Simulation summary

SCAN gives AlB2-type tantalum diboride [P6/mmm] ((10-10)-plane biaxial strain: -1.2%) a DOS within ~0.2 eV of EF of 0.315 states/eV per atom, an average Fermi velocity of 9.314 10⁵ m/s, an energy relative to the unstrained structure of 6.101 meV/atom and a mean biaxial stress (tension positive) of -8.230 GPa.
optB88-vdW predicts that tetragonal BiHfZn [I4/mmm] (using the TiZnBi cell parameters) has a DOS within ~0.2 eV of EF of 0.428 states/eV per atom.
AM05 gives LaCoNiB2 [I-4m2] a DOS within ~0.2 eV of EF of 0.460 states/eV per atom.
HSE gives orthorhombic CaCu [Cmcm] a DOS within ~0.2 eV of EF of 0.446 states/eV per atom and an average Fermi velocity of 6.199 10⁵ m/s.
r²SCAN gives rhombohedral In2SSc2 [R-3m] (ε_[11-20] = -1%, uniaxial) a DOS within ~0.2 eV of EF of 0.610 states/eV per atom, an energy relative to the unstrained structure of 0.579 meV/atom and an axial stress under uniaxial loading (tensile positive) of -0.797 GPa.
DFT-LDA gives IrPtGe [F-43m] a DOS within ~0.2 eV of EF of 0.316 states/eV per atom and an average Fermi velocity of 9.664 10⁵ m/s.
v2-sregTM predicts that tetragonal CdNiOS [P4/nmm] has a DOS within ~0.2 eV of EF of 0.481 states/eV per atom.
rSCAN gives cubic InRu2Ti [Fm-3m] a DOS within ~0.2 eV of EF of 0.962 states/eV per atom and an average Fermi velocity of 2.884 10⁵ m/s.